DFT results

Q: What does DFT-HSE06 give for the (110) surface of Mg3La4Co2 [P2/m] (9.9 Å film) (remark: doubtful: it includes the strain energy of another functional's geometry)?
A: The surface energy γ is 0.85 J/m2.

Task: estimate the DD-PBE0 result for a substitutional Mn impurity at the Fe site ($\mathrm{Mn_{Fe}}$) in K$_2$FeC$_4$O$_4$ [Fddd, #70] (1 in 4).
Answer: theoretical largest gap near E$_F$ 2.870 eV, theoretical ε(lowest unoccupied) − ε(highest occupied) 2.759 eV, total magnetic moment per cell 1 μB and largest local spin magnetic moment μ$_{spin}$ 0.064 μB